Calculated properties

MgO [Fm-3m], Mn on Mg's site, charge 0, spin 5/2, about Oh symmetry, nucleus: Mg with 6 O at 2.06 to 2.11 Å, 4.22 Å from the atom with the most spin, mean of 6 alike by DD-PBE0 on HSE06 geometries (remark: the isotropic part lacks core polarization) -> ²⁵Mg isotropic hyperfine coupling constant -0.36 MHz, b(²⁵Mg) = (A∥ − a)/2 -0.09 MHz
monoclinic ZrO2 [P21/c], N on O's site, on the O site with 3 Zr neighbours at a mean 2.09 Å, net spin 0 μB at charge +1 and 1 μB at charge 0 by DD-r²SCAN (remark: one charge is never the lowest (negative U); a lower electronic state was found; one vibration describes it poorly; the host also self-traps holes; from an extrapolated curve; such barriers missed their lab check, and real ones can be far lower) -> nonradiative hole capture barrier in the Marcus approximation, charge state 0 before capture 0.10 eV
InGaZnO<sub>4</sub> quenched into the amorphous state at 3 K ps⁻¹, O atom (neighbours Ga at 1.82 Å (which has 4 O), Ga at 1.88 Å (4 O), In at 2.22 Å (6 O); 1.54 Å from the defect) at an O vacancy with one H 4.4 Å away (charge +1; as H on metal; the missing O was bonded to 2 Ga and 1 Zn; the metals nearest to the vacant site are Ga at 1.8 Å, Ga at 2.0 Å, Zn at 2.7 Å, Zn at 2.9 Å and Zn at 3.2 Å) by LAK on r²SCAN geometries (remark: such values missed their lab check; a learned potential made the glass) -> nuclear quadrupole coupling constant C_Q of ¹⁷O 3.33 MHz, η (EFG) 0.45
a-SiO<sub>2</sub> surface with an areal OH density of 4.1 × 10¹⁴ cm⁻², reaction O-H* + (O)2Ta(NMe2)3* → (O)3Ta(NMe2)2* + HNMe2 (later ligand exchange; following O-H* + Ta(NMe2)5 → O-Ta(NMe2)4* + HNMe2 and then O-H* + O-Ta(NMe2)4* → (O)2Ta(NMe2)3* + HNMe2; the grafted Ta is bonded to two O of the surface), simulation cell of area 1.45 nm² by HSE06-D3(BJ)//r²SCAN+rVV10 with a ωB97M-V cluster correction (remark: not checked against measurements; one patch of a glass that a learned potential made) -> energy of reaction including desorption of the gaseous product 0.54 eV, surface reaction energy before desorption of the gaseous product -0.24 eV, volatile by-product desorption energy 0.78 eV
solid Cu(thd)2, molecular crystal, SG P21/c, 2 f.u./primitive cell by r²SCAN+rVV10//rev-vdW-DF2 (remark: the same calculation in rev-vdW-DF2 missed its lab check on differences between like compounds; melting and decomposition are ignored; a very soft mode may overstate the entropy and pressure) -> base-10 logarithm of the vapor pressure in Pa at 25 °C -7.5, base-10 logarithm of the vapor pressure in Pa at 125 °C -0.8, base-10 logarithm of the vapor pressure in Pa at 175 °C 1.4
monoclinic HfO2 [P21/c], Sr on Hf's site next to interstitial F, charge -3 by DFT-r2SCAN -> Q_O (Bader, single atom at r = 2.1 Å from the defect centre) -1.28 e, Q_O (Bader, single atom at r = 2.2 Å from the defect centre) -1.27 e, Q_O (Bader, single atom at r = 2.7 Å from the defect centre) -1.35 e, Q_O (Bader, single atom at r = 2.8 Å from the defect centre) -1.28 e, Q_Hf (Bader, single atom at r = 2.8 Å from the defect centre) 2.64 e, Q_O (Bader, single atom at r = 2.9 Å from the defect centre) -1.30 e
gallium arsenide (GaAs) [No. 216], Au_Ga at the Ga core of the 30° Shockley partial dislocation, Burgers vector 1/6⟨112⟩, line along ⟨110⟩, glide plane (111), core structure: glide set, with its core atoms paired along the line, one defect per 16.0 Å of line by DFT-r2SCAN (remark: this method missed its lab check in Si) -> binding energy to the dislocation (positive = attractive) at a Fermi level 0.18 eV above the VBM 1.38 eV, binding energy to the dislocation (positive = attractive) at a Fermi level 0.88 eV above the VBM 0.34 eV
Ge impurity at the fcc-Cu Σ13(320)[001] STGB, one solute per 0.69 nm² of boundary area by DFT-r2SCAN (remark: only its sign was checked against measurements) -> Rice-Wang change in work of separation per solute atom, solute at its most stable site on either fracture surface (negative if embrittling) -0.72 eV, solute-induced change in work of separation, with the solute at its most stable site on either fracture surface -0.17 J/m²
the gas-phase protolysis Pt(CH3)3Cp + CH3OH → Pt(CH3O)(CH3)3 + CpH by PW6B95-D3(BJ)//ωB97X-D3(BJ) (remark: the same calculation in ωB97M-V missed its lab check on transition metals' reaction enthalpies) -> enthalpy change from reactants to products at 298 K 145.1 kJ mol⁻¹
bare β-Ga2O3(010), reaction TiCl4 → TiCl3* + Cl* (dissociative adsorption), 1.37 nm² cell by r²SCAN+rVV10 (remark: other bonds change too; the saddle covers only a later part of the step) -> zero-point-energy correction to the energy barrier from the initial state of the path 0.00 eV, ZPE(TS) − ZPE(separated reactants) 0.04 eV
Si(100)-(2×1), with one H on each dimer atom, Mn atom (in C5H5Mn; bonded to 5 C, and to Si of the surface) of the adsorbed product of the step Si-H* + MnCp2 → Si-Mn(C5H5)* + CpH, coverage 0.85 per nm² by PBEsol ΔSCF on r²SCAN+rVV10 geometries (remark: its lab check passed, but had no case like this; its calibration, in a metal, may not carry over; the product may have lower forms; less sure, as electrons probably drifted into a level that the hole pulls down; about the mean of a spin-split line; less sure for a transition metal in a compound) -> Mn 2p3/2 binding energy (referenced to the vacuum level of the adsorbate-free surface, calibrated to one measured line) 645.13 eV
V_O near the SiO<sub>2</sub>/GaN interface on the polar faces of GaN, a-SiO<sub>2</sub>/GaN(000-1) N-face, interface 2, 1.4 Å into the a-SiO<sub>2</sub> by DFT-HSE06 (remark: one site in one model; one charge is only metastable; includes a wider rearrangement of the stack; this method missed its lab check) -> (+2/+1) charge transition level above the VBM of GaN 3.72 eV
amorphous In-Ga-Zn oxide (In:Ga:Zn = 3:2:1), O atom (bonded to 3 In; 2.92 Å from the defect) at an O vacancy holding one H (charge +1; as H on metal; the missing O was bonded to 4 In; nearest metals In at 2.0 Å, In at 2.2 Å, In at 2.2 Å, In at 2.3 Å and Ga at 3.3 Å) by HSE06 on r²SCAN geometries (remark: such values missed their lab check; a learned potential made the glass; the sign means little, as η is near 1) -> nuclear quadrupole coupling constant C_Q of ¹⁷O 5.61 MHz
hafnon (HfSiO<sub>4</sub>), aluminum–aluminum complex (Al<sub>Si</sub>–Al<sub>Si</sub>), charge -1, spin 1/2, about Cs symmetry, nucleus: O with 1 Si at 1.63 Å and 2 Hf at 2.11 to 2.30 Å, 2.79 Å from the atom with the most spin, mean of 2 alike by r²SCAN on HSE06 geometries (remark: this charge is never the stable one) -> ¹⁷O NQCC 2.54 MHz, net spin within the atom's Voronoi cell 0.034 electrons
lone platinum (Pt) atom on free-standing pristine monolayer 1H-MoS<sub>2</sub>, lattice stretched 6% in both in-plane directions by rev-vdW-DF2 on r²SCAN+rVV10 geometries (remark: the same calculation in r2SCAN+rVV10 missed its lab check) -> binding energy at the most stable site, relative to the free atom (positive = bound) 3.49 eV, saddle-point energy for passing through, measured from the free-atom limit -2.18 eV
HfCp2N adsorbed on Hf/N-terminated HfN(100) by rev-vdW-DF2 (remark: an adsorbate's ring lies on the surface, and has nearly left its metal) -> nearest-neighbour Hf_ads–N_surf distance 2.24 Å, shortest bond from adsorbate Hf to surface Hf 3.02 Å, nearest-neighbour C_ads–Hf_surf distance 2.39 Å, nearest-neighbour N_ads–Hf_surf distance 1.99 Å, largest Hf-C bond length inside the adsorbate 2.65 Å, longest C-C bond length in the adsorbate 1.49 Å